DFT results

Formula  Symmetry  System  expt.  Theory  Remark  Result
ordered MgSn0.75Si0.25N2  P3m1  -  -  DFT (PBE)  doubtful  VRH shear modulus G 60.18 GPa; VRH Young's modulus 154.9 GPa; stiffness matrix element C11 215.7 GPa; stiffness matrix element C12 95.93 GPa; stiffness matrix element C13 66.08 GPa; stiffness matrix element C33 205.4 GPa
4H(b)-TaSe2  -  atomically thin sheet, 2 monolayers  -  PBE+D3(BJ)  -  mean nearest-neighbour (NN) spacing 2.596 angstrom; z_max − z_min of the atomic positions 9.491 angstrom; average interlayer distance d 6.139 angstrom
FeB-type TiSi  -  -  -  CHGNet 0.3.0 (machine-learned potential)  -  volume 14.8 A^3/atom
ordered AlAs0.6Sb0.4  Cm  -  -  PET-MAD-S 1.6 (machine-learned potential)  -  VRH shear modulus G 34.82 GPa; VRH Young's modulus 87.50 GPa; Γ-point frequency of the computational cell's topmost phonon branch 352.1 cm^-1; isotropic Poisson ratio (VRH) 0.256; empirically estimated Vickers hardness 5.258 GPa; longitudinal sound velocity v_l (polycrystalline) 5.194 km s⁻¹
SnSi5C6  P3m1  neutral C vacancy (site 3 of 6), 48-atom cell, from the pure elements  -  MACE-MPA-0+D3(BJ) (machine-learned potential)  -  formation enthalpy -0.68 eV
ordered ZrS1.5Se0.5  P3m1  Se_S (q = 0) defect (site 3 of 3), 24-atom cell, chemical potentials of the pure elements  -  DFT (r2SCAN)  doubtful: it includes the strain energy of another functional's geometry  formation enthalpy 0.39 eV
ordered Sn0.5Ge0.5Sb  R3m  (11-20) facet, 4.8 Å slab  -  DFT-LDA  -  electronic density of states near the Fermi level (within about 0.2 eV) 0.327 states/eV per atom
ordered In0.25Ga0.5Al0.25Sb0.75As0.25  Cm  -  -  DFT (PBE)  -  heat of formation -0.16 eV atom⁻¹
MoReS2Te2  Imm2  (110) facet, 5.0 Å slab  -  DFT (PBEsol)  -  electronic density of states near the Fermi level (within about 0.2 eV) 0.471 states/eV per atom
rutile TiO2  P4_2/mnm  (001) facet, 7.4 Å slab  bulk TiO2 (rutile, P42/mnm): smallest direct gap = 3.2 eV  hybrid DFT (HSE06)  -  calculated lowest direct band-gap energy E_dir 3.148 eV
BiTaN2S  P-6m2  Cd_Bi defect, 1 of 6 replaced  -  DFT (r2SCAN)  -  unit-cell parameter a 3.579 angstrom; cell parameter along the c axis 13.97 angstrom; average of the 3 shortest interatomic distances from the doping site 2.355 angstrom; per-atom volume change ΔV/V_0 -0.805 %
In2Ga4PAs5  Pm  Ti_In defect (next to 2 As and 2 P), 1 of 4 replaced  -  DFT (PBE)  doubtful  ΔE_sub 0.08 eV
Ti2AlAs  Imm2  (100) surface, 3.4 Å film  -  DFT (PBE)  -  surface energy 1.41 J/m2
GeSnO4  Cmmm  (010) surface, 13.3 Å film  -  DFT (PBEsol)  -  electron affinity (EA) 7.08 eV
In2AlPAs2  Imm2  (010) surface, 18.7 Å film  -  BLYP  doubtful: it includes the strain energy of another functional's geometry  surface energy 0.36 J/m2
ordered ZnSe0.2Te0.8  I-4  (100) facet, 4.7 Å slab  -  DFT (PBE)  -  calculated E_gap 2.00 eV